Calculated properties

Hf3ZrSe8 [P2/m, monoclinic], freestanding sheet, 1-layer; PBE+D3(BJ); mean NN distance 2.675 angstrom; vertical height h between the lowest and highest atoms 3.181 angstrom; unit cell dimension a 3.746 angstrom; b-axis lattice constant 12.93 angstrom
CdNi2Br6 [C2/m, monoclinic], freestanding sheet, 1-layer; rev-vdW-DF2; mean NN distance 2.567 angstrom; vertical height h between the lowest and highest atoms 3.120 angstrom; unit cell dimension a 3.740 angstrom; b-axis lattice constant 19.68 angstrom
marcasite-type nickel diantimonide(010), 9.6 Å thick layer; GGA-PBE; mean NN distance 2.519 angstrom; height difference between the highest and lowest nuclei in the film 8.125 angstrom; minimum nearest-neighbour distance 2.478 angstrom
gold(110), 8.7 Å thick layer; GGA-PBEsol; mean NN distance 2.822 angstrom; height difference between the highest and lowest nuclei in the film 7.043 angstrom; minimum nearest-neighbour distance 2.813 angstrom
VSiC2(11-20) [R3m, rhombohedral], 7.7 Å thick layer; GGA-PBEsol; mean NN distance 1.857 angstrom; height difference between the highest and lowest nuclei in the film 6.234 angstrom; minimum nearest-neighbour distance 1.798 angstrom
HfTa2C3(001) [I4/mmm, tetragonal], 20.2 Å thick layer; GGA-PBEsol; mean NN distance 2.195 angstrom; height difference between the highest and lowest nuclei in the film 18.05 angstrom; minimum nearest-neighbour distance 2.082 angstrom
GeSiO4(110) [I4_1md, tetragonal], 8.6 Å thick layer; GGA-PBEsol; mean NN distance 1.767 angstrom; height difference between the highest and lowest nuclei in the film 8.362 angstrom; minimum nearest-neighbour distance 1.703 angstrom
yttrium monotelluride(11-20) [P6_3/mmc, hexagonal], 4.2 Å thick layer; GGA-PBE; mean NN distance 3.013 angstrom; height difference between the highest and lowest nuclei in the film 2.899 angstrom; minimum nearest-neighbour distance 3.013 angstrom
Bi4Se5Te [C2/m, monoclinic], freestanding sheet, 1-layer; PBE+D3(BJ); mean NN distance 2.913 angstrom; vertical height h between the lowest and highest atoms 7.315 angstrom; unit cell dimension a 4.158 angstrom; b-axis lattice constant 7.196 angstrom
NaSnP(11-20) [P6_3mc, hexagonal], 9.8 Å thick layer; r²SCAN; mean NN distance 2.664 angstrom; height difference between the highest and lowest nuclei in the film 8.007 angstrom; minimum nearest-neighbour distance 2.465 angstrom
B2NP(11-20) [R3m, rhombohedral], 7.2 Å thick layer; DFT-LDA; mean NN distance 1.621 angstrom; height difference between the highest and lowest nuclei in the film 6.570 angstrom; minimum nearest-neighbour distance 1.465 angstrom
SrCdSbF(100) [P4/nmm, tetragonal], 6.6 Å thick layer; GGA-PBEsol; mean NN distance 2.589 angstrom; height difference between the highest and lowest nuclei in the film 5.110 angstrom; minimum nearest-neighbour distance 2.337 angstrom